## RuRh3 (Pm-3m), dilute Pd solute
r²SCAN results
heat of solution of palladium on the ruthenium sublattice: -0.27 eV
enthalpy of solution of Pd substituting for Ru at the solubility limit: -0.27 eV
change in supercell volume on replacing one ruthenium atom with palladium: 1.4 Å³